We ran DFT-r2SCAN on Au1 Rh1 S3 Sn1 (space group #63) (remark: without LO-TO splitting) and found that its highest-frequency Γ mode without LO–TO splitting is 389 1/cm. We ran DFT-r2SCAN on As1 Mn3 (space group #63) and found that its total magnetic moment per atom is 0.00 μB/atom. When Cu<sub>2</sub>C<sub>5</sub>NH<sub>4</sub>SCl (space group #7) is calculated with DFT-r2SCAN, the C<sub>11</sub> is 40.6 GPa, the C<sub>12</sub> is 16.9 GPa, the C<sub>13</sub> is 18.6 GPa, the C<sub>22</sub> is 95.2 GPa, the C<sub>23</sub> is 19.6 GPa and the C<sub>33</sub> is 29.8 GPa. When Bi2 Mg1 S4 (space group #12) is calculated with r²SCAN + SOC, the undoped thermopower at 900 K with ∇T along the direction of best electrical conduction is -473 μV/K, the S (undoped, second-best conducting axis, 900 K) is 175 μV/K and the intrinsic thermopower along the third most conductive direction at 900 K is -126 μV/K. When dysprosium diselenide (DySe<sub>2</sub>) (space group #129) is calculated with r²SCAN + SOC (remark: The undoped crystal's own electrons and holes change the coefficient by 10 μV/K or more up to 10²⁰ per cm³ at 300 K, up to 10²¹ at 600 K and up to 10²¹ at 900 K, and the second set's often at heavier doping and lower temperature too. Those values hang on the overlap, and on giving electrons and holes the same relaxation time. r2SCAN can close a real gap), the thermopower S (undoped, a direction, 300 K) is 0 μV/K, the thermopower S (undoped, a direction, 600 K) is 1 μV/K, the thermopower S (undoped, a direction, 900 K) is 1 μV/K, the undoped c-axis Seebeck coefficient at 300 K is 4 μV/K, the undoped c-axis Seebeck coefficient at 600 K is -7 μV/K and the undoped c-axis Seebeck coefficient at 900 K is -23 μV/K. We ran r²SCAN+rVV10 on SeO2 (space group P42/mbc) (at 300 K) and found that its median velocity of phonons carrying heat along the worst-conducting direction is 1.4 km/s and its median heat-carrier lifetime in the least thermally conductive direction is 6.2 ps. When Ba4 Co1 O12 Re2 (space group #166) is calculated with r²SCAN+U, the one-dimensional r.m.s. amplitude of vibration of barium atoms at 298 K is 0.083 angstrom, the one-dimensional r.m.s. amplitude of vibration of cobalt atoms at 298 K is 0.073 angstrom, the one-dimensional r.m.s. amplitude of vibration of rhenium atoms at 298 K is 0.061 angstrom and the one-dimensional r.m.s. amplitude of vibration of oxygen atoms at 298 K is 0.090 angstrom. When Cu1 In1 S4 Y2 (space group #63) is calculated with HSE06 + SOC, the intrinsic Seebeck coefficient at 900 K is -114 μV/K. We ran DFT-r2SCAN on SbO(AsO4) (space group C2/c) (at 300 K) and found that its frequency at 50% cumulative lattice thermal conductivity is 62 1/cm and its frequency at 90% cumulative lattice thermal conductivity is 156 1/cm. When DyVO4 (space group I41/amd) is calculated with DFT-r2SCAN, the mean on-site interatomic force constant (IFC) for Dy is 216 N/m, the mean on-site interatomic force constant (IFC) for V is 822 N/m and the mean on-site interatomic force constant (IFC) for O is 249 N/m. When holes in Zn2Ge2As3P (space group C2) is calculated with HSE06 + SOC, the Seebeck coefficient at 300 K and a carrier concentration of 1e+18 cm⁻³ is 410 μV/K, the Seebeck coefficient at 300 K and a carrier concentration of 1e+19 cm⁻³ is 235 μV/K, the Seebeck coefficient at 300 K and a carrier concentration of 1e+20 cm⁻³ is 104 μV/K and the Seebeck coefficient at 300 K and a carrier concentration of 1e+21 cm⁻³ is 38 μV/K. We ran DFT-r2SCAN on Sc2Ni (space group Fd-3m) and found that its one-dimensional r.m.s. amplitude of vibration of scandium atoms at 0 K is 0.051 angstrom and its one-dimensional r.m.s. amplitude of vibration of nickel atoms at 0 K is 0.055 angstrom.